DFT-r2SCAN run on Ca2IrPtSn4 in Amm2 finished: unscreened plasma energy of the conduction electrons = 4.04 eV, smallest principal Drude plasma energy ħω_p = 3.69 eV, energy of the lowest plasmon mode = 13.64 eV, absorptance averaged over the solar spectrum in the opaque limit = 46 %, visible light transmittance of a 10 nm film = 26 %, hyperbolic spectral bandwidth Δ(ħω) = 0.00 eV
r2SCAN+rVV10 shifted to the HSE06 gap run on C14H14N2O3 in P-1 finished: refractive index in the long-wavelength limit = 1.85, optical permittivity ε_opt = 3.42, refractive index at 589 nm = 1.95, long-wavelength birefringence = 0.577, birefringence Δn at 589 nm = 0.756, direct-transition absorption onset at α = 1 × 10⁴ cm⁻¹ = 3.25 eV
r2SCAN+rVV10 run on CdBaCs2Br6 in P2_1/c finished: number of electrons in occupied 5p states per Cs atom = 6.0, occupied Cs 5p band center relative to the valence band maximum = -6.30 eV, number of electrons in occupied 5p states per Ba atom = 6.0, occupied Ba 5p band center relative to the valence band maximum = -10.91 eV, number of electrons in occupied 4d states per Cd atom = 10, occupied Cd 4d band center relative to the valence band maximum = -6.70 eV
r2SCAN+U run on PuCoNiO6 in P-31c finished: average net Bader charge per Ni atom = 1.44 e, average net Bader charge per Co atom = 1.50 e, average net Bader charge per Pu atom = 2.73 e, average net Bader charge per O atom = -0.95 e
DFT-HSE06 run on CuAg5F8 in R3m finished: calculated bandgap energy = 0.00 eV
DFT-r2SCAN run on ZrCoP in Pnma finished: ratio of absorption cross-section to particle volume for a small sphere suspended in water at wavelengths of 400 to 700 nm = 12 μm²/μm³, ratio of absorption cross-section to particle volume for a small sphere suspended in water at wavelengths of 700 to 1350 nm = 3.3 μm²/μm³
DFT-r2SCAN run on InMnCrC in P-3m1 finished: mean Cr Bader volume = 10.4 Å3, mean Mn Bader volume = 10.7 Å3, mean In Bader volume = 21.7 Å3, mean C Bader volume = 10.7 Å3
DFT-r2SCAN run on MnNb3 in Cmcm finished: dNN(Nb–Mn) = 2.78 Å, nearest-neighbour Nb–Nb distance = 2.78 Å
r2SCAN+rVV10 run on TiTlLi3S4 in P-43m finished: effective mass of electrons = 2.00 m_0
r2SCAN+rVV10 run on Sr2ZnSb2 in Ibam finished: shear elastic modulus = 23.5 GPa, tensile modulus = 59.2 GPa, Poisson ratio (ν) = 0.26, calculated density = 5.11 g cm⁻³, bulk modulus B = 41.5 GPa, universal anisotropy index A^U = 0.19
DFT-r2SCAN run on BiLaCa2O6 in P2_1/c finished: electric field gradient Vzz at Ca = -3.47 ×10²¹ V/m², electric field gradient asymmetry η at the calcium nucleus = 0.67, Ca quadrupolar coupling constant CQ (absolute value) = 3.43 MHz, frequency of the uppermost Ca NQR line = 0.699 MHz, electric field gradient Vzz at La = -15.5 ×10²¹ V/m², electric field gradient asymmetry η at the lanthanum nucleus = 0.86
r2SCAN+U run on MoPO4F in C2/m finished: number of electrons in occupied 4d states per Mo atom = 3.6, occupied Mo 4d band center relative to the valence band maximum = -3.93 eV, number of electrons in occupied 3p states per P atom = 1.0, occupied P 3p band center relative to the valence band maximum = -6.39 eV, number of electrons in occupied 2p states per O atom = 5.0, occupied O 2p band center relative to the valence band maximum = -4.12 eV
DFT-r2SCAN run on ScBa2O4 in I4/mmm finished: magnetization = 0.10 T, spin polarization P at the Fermi energy = -100 %
r2SCAN+rVV10 run on OsBr3Cl in Cc finished: hole band mass in a direction inclined at 2° to [001] = 2.4 m_0, b-axis hole mass mh,b = 6.2 m_0, hole effective mass mh* at 2° from the (100) normal = 23 m_0
DFT-r2SCAN run on NiMnPdS4 in Imma finished: N(EF) = 0.39 per eV per atom
r2SCAN shifted to the HSE06 gap run on CaRb2Si4O10 in P-1 finished: direct-transition absorption onset at α = 1 × 10⁴ cm⁻¹ = 6.55 eV, calculated onset energy in excess of the band gap Eg = 0.50 eV, direct-transition absorption onset at α = 10 × 10⁴ cm⁻¹ = 8.19 eV, α_direct at λ = 589 nm = 0.00 per μm, ideal solar conversion efficiency of a 0.5 micron thick PV cell without phonon-assisted absorption = 0.0 %